crystal, space group, case, functional, remark, result
bare (111)-oriented rhodium surface, -, "Cl atom (in Cl4Nb; bonded to Nb) of reacted NbCl5 (split into Cl4Nb (on Rh) and Cl (on Rh)), coverage 1.01 per nm²", r2SCAN on r2SCAN+rVV10 geometries, other products may be lower, Bader charge on Cl in the ground state -0.54 e; q_Bader(Cl) with the core hole (hole charge included) 0.03 e; extra electrons in the adsorbate's Bader volumes with the core hole relative to the ground state (overestimate of charge transfer) 0.82
CH2CH on Ir(111), -, -, rev-vdW-DF2, "some starts fell apart, so it may be short-lived", net Bader charge of the adsorbate -0.20 e; work function change upon adsorption at one adsorbate per 1.03 nm² -0.40 eV; highest-frequency harmonic mode of the adsorbate 2984 cm-1
ordered Hf0.5Zr0.5O2, #65, lead-on-hafnium substitution, G0W0 from r2SCAN + r2SCAN relaxation energies, "spin-orbit coupling matters here, and is left out; the host's gap may be too narrow; not converged with the cell's size; not checked against measurements", ε(0/−2) − Ev 2.85 eV
deprotonation of [Ce(NO3)(H2O)7]²⁺ in water to give [Ce(NO3)(OH)(H2O)6]⁺ and H⁺, -, "ligand, in any protonation state: nitrate", PBE0-D3(BJ)/SMD//B3LYP-D4 with 12 explicit outer waters, the same calculation in ωB97M-V/SMD missed its lab check; the method's mean absolute error on like measurements is 2.2 log units, −log₁₀ Ka (T = 25 °C) 3.8
CH3C(CH)NC(CH3)(O)NC(CH2)CH2(a) → CH3C(CH)NC(CH3)O(a) + CH2C(CH2)N(a) on the copper (111) surface, -, -, optB88-vdW//rev-vdW-DF2, the same calculation in rev-vdW-DF2 missed its lab check, activation energy from the adsorbed reactant 0.32 eV
"3-hexyne adsorbed on TiN(111), with a full layer of O in the places of the next N, and H on one O in three", -, "coverage 0.62 per nm², intact", r2SCAN+rVV10, an idealized termination, shortest nonbonded C···H distance between adsorbate C and surface H 2.08 Å
the 180° domain wall on (100) in polar orthorhombic (Pca21) Hf0.5Zr0.5O2, -, "with the tetragonal pattern reversed and the polar layers in register, cations ordered in planes that alternate along c, at +2% biaxial strain across the polar axis", r2SCAN+rVV10, not checked against measurements, "calculated energy gap (of a single domain, on the supercell's k-mesh) 4.49 eV; calculated energy gap (with the walls, on the supercell's k-mesh) 4.43 eV; upward shift of the valence band top from its single-domain position 0.02 eV; CBM shift with respect to the single domain -0.04 eV"
titanium trialuminide, #139, "free-standing wire, 0.65 nm across and running along [100],, D022 structure, 8 atoms per repeat, as Al6Ti2, 300 K, current along the wire", RPBE on rescaled r2SCAN geometries, not checked against measurements, ballistic Landauer conductance 2.47 G₀; ballistic electrical conductance divided by cross-section area 0.571 ×10¹⁵ S/m²; per-area ballistic conductance ratio (G/A)/(G/A)_bulk 1.06; conductivity relative to bulk at the same constant relaxation time 0.674; majority-spin ballistic conductance fraction G_maj/(G_maj + G_min) 45 %